Task: estimate the r2SCAN+U result for Mo4O11F (Pc).
Answer: enthalpy of formation -1.97 eV per atom

Q: What does r2SCAN+rVV10 give for IInPbSe (No. 59)?
A: The enthalpy of formation is -0.54 eV per atom.

Task: estimate the r2SCAN+rVV10 result for KBaYWO6 (P42/mmc).
Answer: density 6.29 g/cm³, formation energy with respect to competing phases -18 meV atom⁻¹ and cohesive energy per atom 6.35 eV per atom

Task: estimate the r²SCAN result for Cu3Mg2O6Sb (No. 167).
Answer: lattice contribution to the thermal conductivity along a at 300 K (Boltzmann transport, r2SCAN functional) 14.37 W m⁻¹ K⁻¹, κph(300 K) parallel to b from the Peierls–Boltzmann equation at the r²SCAN level 14.37 W m⁻¹ K⁻¹, lattice thermal conductivity along the c axis at 300 K (BTE, r2SCAN) 17.67 W m⁻¹ K⁻¹, thermal-conductivity-weighted median phonon mean free path at 300 K from r2SCAN BTE calculations 75.7 nm, isotopically pure average lattice thermal conductivity at 300 K (r2SCAN, BTE) 15.79 W m⁻¹ K⁻¹ and τ_4ph⁻¹/τ_tot⁻¹ for heat-carrying modes (r2SCAN-BTE, T = 300 K) 13.5 %

Measurements on CdCsDySe3 (Cmcm) find a band gap of 2.57 eV (single crystal, (010) face).
Task: estimate the G0W0@r2SCAN result for CdCsDySe3 (No. 63) (start: r²SCAN) (remark: 4f levels left out).
Answer: minimum over k of Ec(k) − Ev(k) in r2SCAN-based G0W0 3.70 eV and direct QP gap minus fundamental QP gap (G_0W_0 from r2SCAN) 0.00 eV

Task: estimate the r2SCAN+rVV10 result for Bi3CuSn2 (No. 44).
Answer: density 7.50 g/cm³, formation energy with respect to competing phases 172 meV atom⁻¹, cohesive energy per atom 2.95 eV per atom and DOS at EF 0.16 per eV per atom

Task: estimate the Boltzmann equation in PET-MAD, on a structure that the potential relaxed and DFT didn't result for Cu2O2Sr (No. 141) (temperature: 300).
Answer: κC/(κP + κC) at 300 K (phonon BTE, ML potential) 14.72 %, MLIP-BTE ratio of four-phonon to total scattering for heat-conducting modes at T = 300 K 18.5 %, phonon MFP at 50% of cumulative κL at 300 K from the Boltzmann transport equation with an MLIP 6.8 nm, MLIP lattice thermal conductivity in the a direction at 300 K from the phonon BTE 2.20 W m⁻¹ K⁻¹, b-axis lattice thermal conductivity at 300 K (machine-learned interatomic potential, phonon BTE) 2.20 W m⁻¹ K⁻¹ and lattice contribution to the c-axis thermal conductivity at 300 K from Boltzmann transport theory with a machine learning potential (MLP) 2.36 W m⁻¹ K⁻¹

Task: estimate the r²SCAN result for Cu5InTi3Zn (No. 160).
Answer: volume 14.1 Å³ per atom

Q: What does r²SCAN give for Al2MoO6 (P42/mnm)?
A: The volume is 9.6 Å³ per atom.

Task: estimate the r2SCAN+rVV10 result for NbS4Ti (No. 194).
Answer: volume 19.3 Å³ per atom

Task: estimate the r2SCAN+rVV10 result for YAlS3 (Pnma).
Answer: volume 19.0 Å³ per atom

Q: What does HSEsol give for MgIn4Se7 (P21)?
A: The calculated lowest direct bandgap is 1.69 eV and the density is 5.07 g/cm³.